We ran PBEsol on trigonal Hg$_8$N$_4$I$_3$Cl in P$\bar{3}$m1, No. 164 and found that its theoretical band gap is 0.8 eV. We ran PBEsol on Se on the O site (Se$_{\mathrm{O}}$) (site 1 of 2) in 9R-barium ruthenate (1 of 18 replaced) and found that its substitution energy is 3.7 eV. When PuRh3 in Pm-3m is calculated with HSE03, the density of states within about 0.2 eV of the Fermi level is 1.798 states/eV per atom and the mean Fermi velocity is 2.701 10⁵ m/s. When the (010) surface of Co3Cu4 in Imm2 (8.9 Å film) is calculated with PBEsol, the density of states within about 0.2 eV of the Fermi level is 0.959 states/eV per atom, the spin polarisation near the Fermi level is -65.44 % and the largest spin moment on one atom is 1.824 μB. When monoclinic BaPd$_2$SnSb(010) surface in P2$_1$/m, No. 11 (9.3 Å slab) is calculated with HSE06 (remark: doubtful: it includes the strain energy of another functional's geometry), the surface energy is 0.8 J/m2. We ran HSE06 on AgAlSnTe4 in I-4 and found that its theoretical widest gap near the Fermi level is 1.173 eV and its theoretical gap between filled and empty levels is 1.173 eV. When trigonal Pt$_3$NiAl$_5$(11$\bar{2}$0) surface in P3m1, No. 156 (4.1 Å slab) is calculated with r2SCAN, the surface energy is 1.5 J/m2. We ran r2SCAN on orthorhombic Co$_3$IrGa$_4$ in Pmmm, No. 47 and found that its longitudinal speed of sound in a polycrystal is 5.241 km/s, its transverse speed of sound in a polycrystal is 2.711 km/s and its elastic Debye temperature is 391.2 K. We ran r²SCAN+D3(BJ) on the (10-10) surface of Mg3CuAl3Ge2 in P-62m (17.4 Å film) and found that its density of states within about 0.2 eV of the Fermi level is 0.217 states/eV per atom. When Te on the Cl site (Te$_{\mathrm{Cl}}$) in monoclinic CN$_5$H$_4$Cl in Cc, No. 9 (1 of 4 replaced) is calculated with rMS-RPBEl (remark: doubtful: it includes the strain energy of another functional's geometry), the substitution energy is 2.8 eV. When a neutral Mn-on-Ge antisite in a sheet of Mn2GeI6 (36-atom cell, from the pure elements) is calculated with r2SCAN (remark: not the ground state), the formation energy is -1.6 eV. We ran r²SCAN-L on Hf on the Ti site (Hf$_{\mathrm{Ti}}$) (site 1 of 2) in tetragonal Ti$_2$TaNbC$_4$ in P4mm, No. 99 (1 of 8 replaced) (remark: doubtful: it includes the strain energy of another functional's geometry) and found that its substitution energy is 0.1 eV. We ran r²SCAN+D3(BJ)-ATM on tetragonal YPS in P4/nmm, No. 129 and found that its volume is 19 Å³/atom. We ran vdW-DF2 on orthorhombic Sr$_2$Rh$_4$ZnGa$_3$ in C222, No. 21 and found that its density of states within about 0.4 eV of the Fermi level is 0.361 states/eV per atom. When Au substituting for Pb (site 1 of 4) in Pb8Se3Te5 in P-4m2 (1 in 16) is calculated with r2SCAN, the theoretical widest gap near the Fermi level is 0.572 eV and the theoretical gap between filled and empty levels is 0.000 eV. We ran SCAN on orthorhombic BaSrRu$_2$O$_6$ in Imm2, No. 44 and found that its density of states within about 0.4 eV of the Fermi level is 0.805 states/eV per atom and its largest spin moment on one atom is 0.000 μB. When a neutral vacant Cu site (Va$_{\mathrm{Cu}}$) (next to 3 Sb) in hexagonal Ca$_2$Cu$_2$AsSb in P$\bar{6}$m2, No. 187 (24-atom host supercell) is calculated with PBEsol (remark: doubtful: the average over energy may be far from the value at the Fermi level itself, and can even change the other way), the density of states within about 0.4 eV of the Fermi level is 0.138 states/eV per atom. When a neutral vacant Sr site (Va$_{\mathrm{Sr}}$) in cubic SrSc$_2$O$_4$ (strontium scandate) in Fd$\bar{3}$m, No. 227 (56-atom host supercell) is calculated with HSE06, the net spin moment of the cell is 2 μB. When Cd on the Ca site (Cd$_{\mathrm{Ca}}$) in tetragonal CaHfNi$_2$ in P4/mmm, No. 123 (doped with 25% cadmium) is calculated with HSE06, the density of states within about 0.4 eV of the Fermi level is 0.422 states/eV per atom. We ran PBEsol on Ni3Ga in Pm-3m and found that its lattice constant a is 3.529 Å, its density is 9.286 g/cm³, its mean distance to the nearest neighbour is 2.495 Å and its mean distance from Ni to its 12 nearest neighbours is 2.495 Å. As measured, it has a = 3.585 Å (AuCu3 type). When Cd on the Zn site (Cd$_{\mathrm{Zn}}$) in tetragonal Ca$_2$Ag$_5$Zn$_2$ in P4/mmm, No. 123 (1 of 8 replaced) is calculated with r2SCAN, the substitution energy is 0.2 eV. We ran PBEsol on the (010) surface of Hg3ZnS4 in Cm (4.0 Å film) and found that its surface energy is 0.2 J/m2. We ran r2SCAN on N on the O site (N$_{\mathrm{O}}$) (site 2 of 4) in monoclinic Ba$_2$CoSi$_2$O$_7$ (1 of 28 replaced) and found that its net spin moment of the cell is 13 μB and its largest spin moment on one atom is 2.737 μB. We ran rev-vdW-DF2 on Li2PdI6 in P-31m (remark: doubtful) and found that its hole mass (harmonic mean over directions) is 0.704 m_e. When rhombohedral Sc$_4$RhAu$_2$Ag(11$\bar{2}$0) surface in R$\bar{3}$m, No. 166 (7.1 Å slab) is calculated with SevenNet-0 (machine-learned potential), the surface energy is 0.8 J/m2. We ran EV93 on a neutral native Pb interstitial (Pb$_{\mathrm{i}}$) in rhombohedral Sc$_2$PbZrO$_6$ in R3, No. 146 (30-atom host supercell) and found that its theoretical widest gap near the Fermi level is 0.765 eV and its theoretical gap between filled and empty levels is 0.528 eV. When Al substituting for Si in Mg2SnSiN4 in I-4 (under -1.5% of biaxial strain in the (001) plane, 1 in 4) is calculated with LDA (remark: doubtful: it includes the strain energy of another functional's geometry), the substitution energy is 2.4 eV. We ran DD-RSH-CAM on a neutral I-on-Hg antisite defect (I$_{\mathrm{Hg}}$) in orthorhombic KHgC$_2$N$_2$I in Cmcm, No. 63 (28-atom host supercell) and found that its theoretical gap between filled and empty levels is 0.000 eV. When P substituting for O (1-fold site) in Bi2TiO5 in Cmc21 (1 in 20) is calculated with r²SCAN+D3(BJ), the net spin moment of the cell is 1 μB and the largest spin moment on one atom is 0.472 μB. We ran MACE-MPA-0 (machine-learned potential) on Hf substituting for Zr in ZrPt6Sn in P4/mmm (1 in 4) and found that its substitution energy is -0.3 eV. When rhombohedral Ga$_2$NAs(11$\bar{2}$0) surface in R3m, No. 160 (5.4 Å slab) is calculated with r2SCAN, the surface energy is 0.5 J/m2. When Cd on the In site (Cd$_{\mathrm{In}}$) in cubic HInO$_2$ in P2$_1$3, No. 198 (1 of 8 replaced) is calculated with PBEsol, the net spin moment of the cell is 1 μB and the largest spin moment on one atom is 0.101 μB.